| Compound | Symmetry | Case | Functional | Result | measured |
|---|---|---|---|---|---|
| AuIn11Si12Se36 | C2, monoclinic | - | r2SCAN+rVV10 | crystal density 5.15 g/cm3; energy relative to competing phases 19 meV/atom; atomization energy per atom 3.71 eV per atom | - |
| Sc8Si5 | I4/mcm | - | r2SCAN | crystal density 3.27 g/cm3; energy relative to competing phases 61 meV/atom; atomization energy per atom 5.02 eV per atom; DOS(EF) 0.91 per eV per atom | - |
| K4Na4Tl3InAl4F24 | P-42m, tetragonal | - | r2SCAN+rVV10 | crystal density 4.75 g/cm3; energy relative to competing phases 7 meV/atom | - |
| Co18Ge17B | Cm, monoclinic | - | r2SCAN | crystal density 8.02 g/cm3; energy relative to competing phases 81 meV/atom; atomization energy per atom 4.38 eV per atom; DOS(EF) 0.27 per eV per atom | - |
| KBaPdTaO6 | F-43m, cubic | - | r2SCAN+rVV10 | crystal density 7.35 g/cm3; energy relative to competing phases 58 meV/atom; atomization energy per atom 5.60 eV per atom | - |
| CuHg3Br7 | R-3, rhombohedral | - | r2SCAN+rVV10 | crystal density 6.58 g/cm3; energy relative to competing phases 23 meV/atom; atomization energy per atom 2.01 eV per atom | - |
| LiAl2PN4 | Pmn21 | - | r2SCAN | crystal density 3.11 g/cm3; atomization energy per atom 5.23 eV per atom | - |
| Si2O(BO3)2 | P321, trigonal | - | r2SCAN | crystal density 1.86 g/cm3; energy relative to competing phases 33 meV/atom; atomization energy per atom 6.55 eV per atom | - |
| Y7ThB16 | P6/mmm, hexagonal | - | LDA | crystal density 6.05 g/cm3; energy relative to competing phases 22 meV/atom; DOS(EF) 0.38 per eV per atom | - |
| Cs7CaTe5F23 | P-1, triclinic | - | r2SCAN+rVV10 | crystal density 4.06 g/cm3; energy relative to competing phases 143 meV/atom; atomization energy per atom 3.71 eV per atom | - |
| Hf7B10N2 | P-6m2, hexagonal | - | r2SCAN | crystal density 11.79 g/cm3; energy relative to competing phases 28 meV/atom; atomization energy per atom 7.33 eV per atom; DOS(EF) 0.19 per eV per atom | - |
| Sr5Rh6Ga6 | Im-3m, cubic | - | r2SCAN | crystal density 6.74 g/cm3; atomization energy per atom 3.96 eV per atom; DOS(EF) 0.678 per eV per atom | - |
| hexagonal titanium diboride | - | - | r2SCAN | crystal density 4.52 g/cm3; energy relative to competing phases -258 meV/atom; atomization energy per atom 6.80 eV per atom; DOS(EF) 0.12 per eV per atom | density = 4.5 g/cm³ (pore-free), cohesive energy = 445 kcal/mol, or 6.43 eV per atom (derived from formation enthalpy at 298 K) |
| KCuZnTiS4 | Ama2, orthorhombic | - | r2SCAN | crystal density 3.01 g/cm3; energy relative to competing phases 51 meV/atom; atomization energy per atom 4.02 eV per atom | - |
| ordered AlSb0.75As0.25 | Pmn21, orthorhombic | - | r2SCAN+rVV10 | crystal density 4.15 g/cm3; energy relative to competing phases 19 meV/atom; atomization energy per atom 3.61 eV per atom | - |
| Sb8Te | R3, rhombohedral | - | r2SCAN+D4 | crystal density 6.44 g/cm3; energy relative to competing phases 25 meV/atom; DOS(EF) 0.02 per eV per atom | - |
| Zn15Pb2Ge15As32 | P-4, tetragonal | non-spin-polarized | HSE06 | crystal density 5.36 g/cm3 | - |
| Cs2NiPt3Ge4 | I212121, orthorhombic | - | r2SCAN | crystal density 7.83 g/cm3; energy relative to competing phases 26 meV/atom; atomization energy per atom 4.29 eV per atom; DOS(EF) 0.28 per eV per atom | - |
| Hf2Zr7TlC8Sb | R3m, rhombohedral | - | r2SCAN | crystal density 8.39 g/cm3; atomization energy per atom 7.12 eV per atom; DOS(EF) 0.279 per eV per atom | - |
| In11CrW12O48 | Fmmm, orthorhombic | - | r2SCAN+U | crystal density 8.25 g/cm3; energy relative to competing phases 3 meV/atom | - |
| Ti3TaO3N | Pmm2, orthorhombic | - | r2SCAN | crystal density 7.63 g/cm3; energy relative to competing phases 47 meV/atom; atomization energy per atom 6.85 eV per atom; DOS(EF) 0.10 per eV per atom | - |
| IrPt6ZnSi4 | P-43m, cubic | - | OFR2 | crystal density 13.99 g/cm3; DOS(EF) 0.28 per eV per atom | - |
| BaRhPdGe2 | F222 | - | r2SCAN | crystal density 7.42 g/cm3; energy relative to competing phases 52 meV/atom; atomization energy per atom 4.58 eV per atom; DOS(EF) 0.51 per eV per atom | - |
| Mo2Pd | P-1, triclinic | - | r2SCAN | crystal density 10.74 g/cm3; energy relative to competing phases 53 meV/atom; atomization energy per atom 5.11 eV per atom; DOS(EF) 0.65 per eV per atom | - |
| NbPt3 | I4/mmm, tetragonal | - | r2SCAN+rVV10 | crystal density 18.18 g/cm3; energy relative to competing phases 14 meV/atom; atomization energy per atom 7.00 eV per atom; DOS(EF) 0.48 per eV per atom | - |
| Ti8Al2Sn3N4 | Pm, monoclinic | - | r2SCAN | crystal density 5.82 g/cm3; energy relative to competing phases 26 meV/atom; atomization energy per atom 5.47 eV per atom; DOS(EF) 0.37 per eV per atom | - |
| Gd12Ga4O23 | Pm | - | r2SCAN | crystal density 7.58 g/cm3; energy relative to competing phases 32 meV/atom; atomization energy per atom 6.51 eV per atom | - |
| Tm6CuSb2 | P-62m, hexagonal | - | r2SCAN | crystal density 9.47 g/cm3; energy relative to competing phases 13 meV/atom; DOS(EF) 0.85 per eV per atom | - |
| IrCuAl2 | Fm-3m | - | r2SCAN+rVV10 | crystal density 9.73 g/cm3; energy relative to competing phases 86 meV/atom; atomization energy per atom 5.42 eV per atom; DOS(EF) 0.34 per eV per atom | - |
| TiBeSi | P63/mmc, hexagonal | - | r2SCAN | crystal density 3.73 g/cm3; energy relative to competing phases 38 meV/atom; atomization energy per atom 4.93 eV per atom; DOS(EF) 0.22 per eV per atom | - |
| Pd3Se2 | R32, rhombohedral | - | r2SCAN+rVV10 | crystal density 8.52 g/cm3; energy relative to competing phases 26 meV/atom; atomization energy per atom 4.05 eV per atom; DOS(EF) 0.37 per eV per atom | - |
| Sc4VC4Br | R-3m, rhombohedral | - | r2SCAN | crystal density 4.43 g/cm3; energy relative to competing phases 122 meV/atom; atomization energy per atom 6.03 eV per atom; DOS(EF) 0.17 per eV per atom | - |